Computed values

| formula | symmetry | system | method | mean distance to the nearest neighbour [Å] | distance between the film's outermost nuclei [Å] | shortest distance between two atoms [Å] |
|---|---|---|---|---|---|---|
| hcp Ru | P63/mmc | (0001) surface, 4.3 Å film | GGA-PBEsol | 2.508 | 1.970 | 2.508 |